Simulation summary

electron-induced fragmentation of a free W(OH) molecule into a singly charged tungsten cation, neutral OH and 2 outgoing electrons by ωB97M-V//ωB97X-D3(BJ) (remark: not checked against measurements; a ground state's spin is unsure) → thermochemical threshold energy at 0 K 12.23 eV
gas-phase dissociative ionization e⁻ + Ru(NMe2)2 → Ru(NMe2)⁺ + NMe2 + 2 e⁻ by B2GP-PLYP-D3(BJ)//ωB97X-D3(BJ) (remark: not checked against measurements; a ground state's spin is unsure) → thermochemical threshold energy at 0 K 9.80 eV